First-principles data

MgMoO$_{3}$ (P-1, no. 2)
functional: r²SCAN+U
ρ$_{calc}$: 5.10 g/cm3
E$_{compound}$ − E$_{competing}$ phases: 54 meV/atom

Y4Ag2Sb (I-42d)
functional: r²SCAN+rVV10
ρ$_{calc}$: 6.18 g/cm3
E$_{compound}$ − E$_{competing}$ phases: 129 meV/atom
atomization energy per atom: 4.27 eV per atom
electronic DOS g(E$_{F}$): 0.97 per eV per atom

H$_{2}$O$_{2}$Zn$_{2}$ (Pmn2$_{1}$, no. 31)
functional: r2SCAN meta-GGA
ρ$_{calc}$: 4.27 g/cm3
E$_{compound}$ − E$_{competing}$ phases: 63 meV/atom
atomization energy per atom: 3.24 eV per atom

GaNi$_{2}$Pd$_{4}$Si$_{5}$ (Pmn2$_{1}$, no. 31)
functional: r2SCAN meta-GGA
ρ$_{calc}$: 7.45 g/cm3
E$_{compound}$ − E$_{competing}$ phases: 33 meV/atom
atomization energy per atom: 4.83 eV per atom
electronic DOS g(E$_{F}$): 0.24 per eV per atom

CHfN$_{2}$Zr$_{2}$ (Immm, no. 71)
functional: r2SCAN meta-GGA
ρ$_{calc}$: 9.07 g/cm3
E$_{compound}$ − E$_{competing}$ phases: 4 meV/atom
atomization energy per atom: 7.52 eV per atom
electronic DOS g(E$_{F}$): 0.26 per eV per atom

BeCdSn2P4 (I-4)
functional: r2SCAN meta-GGA
ρ$_{calc}$: 4.44 g/cm3
E$_{compound}$ − E$_{competing}$ phases: 28 meV/atom
atomization energy per atom: 3.33 eV per atom

O$_{2}$Sc$_{2}$Te (C2/c, no. 15)
functional: r²SCAN+rVV10
ρ$_{calc}$: 4.97 g/cm3
E$_{compound}$ − E$_{competing}$ phases: 6 meV/atom
atomization energy per atom: 6.39 eV per atom

In$_{2}$Se$_{4}$Te (I4/m, no. 87)
functional: r²SCAN+rVV10
ρ$_{calc}$: 5.61 g/cm3
E$_{compound}$ − E$_{competing}$ phases: -2 meV/atom
atomization energy per atom: 3.15 eV per atom

ilmenite-type CuO$_{3}$V (R-3, no. 148)
functional: r²SCAN+rVV10
ρ$_{calc}$: 5.53 g/cm3
atomization energy per atom: 5.49 eV per atom

Cu$_{7}$Ge (P-6m2, no. 187)
functional: r2SCAN meta-GGA
ρ$_{calc}$: 9.09 g/cm3
E$_{compound}$ − E$_{competing}$ phases: 2 meV/atom
atomization energy per atom: 3.89 eV per atom
electronic DOS g(E$_{F}$): 0.28 per eV per atom

Ag$_{2}$As$_{2}$Ba (I4/mmm, no. 139)
functional: r2SCAN meta-GGA
ρ$_{calc}$: 7.06 g/cm3
E$_{compound}$ − E$_{competing}$ phases: 18 meV/atom
electronic DOS g(E$_{F}$): 0.32 per eV per atom

Ir$_{3}$Y$_{5}$ (P4/ncc, no. 130)
functional: r2SCAN meta-GGA
ρ$_{calc}$: 8.97 g/cm3
E$_{compound}$ − E$_{competing}$ phases: -34 meV/atom
atomization energy per atom: 6.08 eV per atom
electronic DOS g(E$_{F}$): 0.64 per eV per atom

Br$_{5}$Cs$_{2}$In (P4/mmm, no. 123)
functional: r²SCAN+rVV10
ρ$_{calc}$: 4.08 g/cm3
E$_{compound}$ − E$_{competing}$ phases: 34 meV/atom
atomization energy per atom: 3.01 eV per atom

Hf2N2Te (P21/m)
functional: r2SCAN meta-GGA
ρ$_{calc}$: 9.42 g/cm3
atomization energy per atom: 6.56 eV per atom

AuCa (Cmcm, no. 63)
functional: r2SCAN meta-GGA
ρ$_{calc}$: 7.81 g/cm3
E$_{compound}$ − E$_{competing}$ phases: -43 meV/atom
atomization energy per atom: 3.60 eV per atom
electronic DOS g(E$_{F}$): 0.63 per eV per atom

Mg$_{2}$N$_{5}$Zr$_{3}$ (Immm, no. 71)
functional: DFT (PBEsol)
ρ$_{calc}$: 5.75 g/cm3
E$_{compound}$ − E$_{competing}$ phases: 11 meV/atom
electronic DOS g(E$_{F}$): 0.13 per eV per atom

SeTeW (P6$_{3}$mc, no. 186)
functional: r²SCAN+rVV10
ρ$_{calc}$: 9.40 g/cm3
E$_{compound}$ − E$_{competing}$ phases: 44 meV/atom
atomization energy per atom: 4.85 eV per atom

F$_{6}$GaKNaTl (P4$_{2}$/mmc, no. 131)
functional: r2SCAN meta-GGA
ρ$_{calc}$: 5.21 g/cm3
E$_{compound}$ − E$_{competing}$ phases: 1 meV/atom
atomization energy per atom: 4.07 eV per atom

SnSe5 (C2/m)
functional: r²SCAN+rVV10
ρ$_{calc}$: 5.61 g/cm3
E$_{compound}$ − E$_{competing}$ phases: 102 meV/atom
atomization energy per atom: 2.95 eV per atom

cubic perovskite barium metagermanate
functional: r²SCAN+rVV10
ρ$_{calc}$: 7.20 g/cm3
atomization energy per atom: 5.37 eV per atom
electronic DOS g(E$_{F}$): 0.004 per eV per atom
expt.: BaGeO3 (hexagonal): density 4.73 g/cm³

Co5NbTe4 (Cm)
functional: r2SCAN meta-GGA
ρ$_{calc}$: 7.89 g/cm3
atomization energy per atom: 3.93 eV per atom

Cu$_{2}$S$_{5}$SiZr (C2, no. 5)
functional: r2SCAN meta-GGA
ρ$_{calc}$: 3.63 g/cm3
E$_{compound}$ − E$_{competing}$ phases: 113 meV/atom
atomization energy per atom: 4.50 eV per atom

B$_{4}$BiO$_{12}$Sc$_{2}$Y (P1, no. 1)
functional: r2SCAN meta-GGA
ρ$_{calc}$: 4.51 g/cm3
atomization energy per atom: 6.62 eV per atom

CdIn$_{10}$Se$_{6}$SnTe$_{12}$ (P1, no. 1)
functional: r²SCAN+rVV10
ρ$_{calc}$: 5.63 g/cm3
E$_{compound}$ − E$_{competing}$ phases: 78 meV/atom
atomization energy per atom: 3.00 eV per atom